Formula	Case	Theory	Remark	Result
CH3CHCH3 on Si-terminated tetragonal WSi2(112)	-	r²SCAN+rVV10//rev-vdW-DF2	the same calculation in rev-vdW-DF2 missed its lab check	formation energy relative to CH4(g) and H2(g) 0.82 eV
amorphous HfO2 on an amorphous SiO2 substrate	Si atom (bonded to 4 O at 1.63 to 1.65 Å; 0.2 Å into the amorphous HfO2 from the interface) in a stack	r²SCAN ΔSCF on HSE06 geometries	atoms' shifts narrowly missed their lab check; one small model of the interface; the frozen core made Si's shifts 12% too large in test molecules; includes this model's interface dipole	Si 2p binding energy shift relative to the average inside the amorphous SiO2 -0.28 eV
the reaction Al(CH3)3I* → Al(CH3)3* + I* on Al-terminated Al3Ti(110)	-	harmonic transition-state theory on RPBE//rev-vdW-DF2	only an estimate, as no saddle converged	log10(k_f/s⁻¹) at 200 °C 12.7; log10(k_f/s⁻¹) at 300 °C 12.8; log10(k_f/s⁻¹) at 400 °C 13.0; log10 k_b (s⁻¹ per site, unit coverages) at 300 °C 12.5
amorphous InGaZnO4 of low density (4.75 g/cm³)	O atom (bonded to 2 Ga and 1 Zn; 3.83 Å from the defect) at interstitial H (charge -1; as a hydroxyl; nearest metals Ga at 2.3 Å, Zn at 2.5 Å, Ga at 2.7 Å, Ga at 2.8 Å and Zn at 3.0 Å)	LAK on r²SCAN geometries	such values missed their lab check; a learned potential made the glass; it may ionize in a larger cell; metals trap two of the electrons, and in HSE06 such forms are almost never as stable as charge +1; includes a lasting rearrangement of the glass	C_Q(¹⁷O) 5.08 MHz
H-covered Si(100)-p(2×1) with all dimers doubly occupied (one H per dimer Si)	Cl atom (bonded to Al; one of 3 alike) of intact adsorbed AlCl3, coverage 0.85 per nm²	r²SCAN on r²SCAN+rVV10 geometries	-	atoms-in-molecules (AIM) charge on Cl in the ground state -0.80 e; Q_Bader of Cl (final state, incl. core-hole charge) -0.01 e; gain in QTAIM electron population of the adsorbate due to the core hole (exaggerates the charge transfer) 0.13; highest minus lowest initial-state Cl 2p3/2 core-level shift (CLS) among like atoms 0.20 eV
reaction Ru(chd)(CO)3* → Ru(CO)3* + chd* on Ru(0001) precovered with 5.0 O per nm²	1.59 nm² cell, chd: 1,3-cyclohexadiene	r²SCAN+rVV10//rev-vdW-DF2	the same calculation in rev-vdW-DF2 missed its lab check on clean surfaces' barriers; the path may rise further; any barrier to entering the layer is left out; only an estimate, as no saddle converged	energy of the activated complex relative to the reactant in the gas phase -0.37 eV
the gas-phase dissociative ionization e⁻ + GeHFCl2 → GeFCl2⁺ + H + 2 e⁻	-	CCSD(T)//ωB97X-D3(BJ)	not checked against measurements	thermodynamic threshold (T = 0 K) 12.32 eV
aluminum nitride (AlN)	complex formed by a beryllium substitutional on aluminum and an aluminum vacancy, net spin 0 μB at charge 0 and 1 μB at charge -1	DD-r²SCAN	the spin is unsure; may be a broken-symmetry spin state; such barriers missed their lab check, and real ones can be far lower	non-radiative hole-capture barrier by Marcus theory, starting from charge state -1 0.66 eV
pristine rutile SnO2(110)	etch step CH3Cl(g) → CH3 (on 1 O) + Cl (on 1 Sn) (CH3Cl breaking its C-Cl bond), 1.29 nm² cell	r²SCAN+rVV10	not checked against measurements; sensitive to the slab's thickness	forward barrier from the adsorbed state 1.11 eV; ΔE_TS vs. isolated reactants 0.09 eV; activation energy of the reverse reaction 2.29 eV
gaseous Si(NH2)(OMe)3	name: aminotrimethoxysilane	ωB97X-D3(BJ)	-	Si–N distance 1.701 Å; center-to-ligand Si-O separation 1.636 Å; smallest angle subtended at silicon by its nitrogen and oxygen neighbours 106 deg; largest N–Si–O bond angle 117 deg; min ∠O-Si-O 105 deg; maximum bond angle θ(O-Si-O) 114 deg
interstitial O2 in amorphous In-Ga-O (In:Ga = 1:1)	mean over sites beside voids, Fermi level at the conduction band minimum, against O2 gas	DD-PBE0	a learned potential made the glass; not checked against measurements, and a related check on crystals missed; without dispersion	E^f (q = 0) 1.23 eV; E^f (q = -1) 0.16 eV; E^f (q = -2) -0.73 eV
gas-phase dissociative ionization e⁻ + Si(O)MeCl → Si(O)Me⁺ + Cl + 2 e⁻	-	PBE0-D3(BJ)//ωB97X-D3(BJ)	not checked against measurements	thermodynamic threshold (T = 0 K) 12.76 eV
the aqueous oxidation of the Si-Si bond of Si(SiH3)(OH)2-SiH3 (a cluster model of silicon) by H2O2 with NH3	3 further explicit waters, etchant at 1 mol/L, its parts already together, multistep oxidation	PBE0-D3(BJ)/SMD//B3LYP-D4	this method missed its lab check	G(reactant complex) − G(separated reactants) at 25 °C 7.9 kJ/mol; Gibbs free energy change at 25 °C from the separated reactants to transition state 1 (Si-O bond-forming step) 52.9 kJ/mol; ΔG of the adduct intermediate with respect to the separate reactants at 25 °C 27.6 kJ/mol; Gibbs free energy change from the separate reactants to transition state 2 (Si–O bond formation, Si–Si and O–O bond rupture, H transfer) at 25 °C 35.8 kJ/mol; G_rel of the product complex (25 °C, reference: infinitely separated reactants) -511.6 kJ/mol
zinc blende silicon carbide	iron substitutional on carbon, neutral, Fe relaxed off the site, like an interstitial beside a vacancy	HSE06 (partly with r²SCAN force constants) + T-matrix and Boltzmann transport	the same calculation in r2SCAN missed its lab check; may not be converged in the phonon mesh; from a small supercell, whose images affect the defect strongly	lattice thermal conductivity at 300 K for a defect concentration of 1 × 10¹⁷ cm⁻³ 538 W/m-K; κ_lat(300 K) at a defect concentration of 1×10¹⁸ cm⁻³ 513 W/m-K; k_L (300 K, defect conc. 1e19 cm⁻³) 389 W/m-K; lattice thermal conductivity (LTC) with 1 × 10^20 defects/cm^3 at T = 300 K 186 W/m-K
polar Pca2₁ phase of Hf0.5Zr0.5O2 with 6.25 cat.% Y and compensating vacancies on 1.56% of O sites	(111) film at -3% biaxial strain, one quasi-random Hf15Zr15Y2O63 cell, single domain, axis 1 the long one and 3 along the polarization as counted from fluorite	r²SCAN	not checked against measurements	stiffness matrix element C44 82 GPa; stiffness matrix element C55 78 GPa; stiffness matrix element C66 119 GPa
the gas-phase dissociative ionization e⁻ + CuH(acac) → CuH⁺ + acac + 2 e⁻	acac: acetylacetonato	B2GP-PLYP-D3(BJ)//ωB97X-D3(BJ)	not checked against measurements	thermodynamic threshold (T = 0 K) 12.12 eV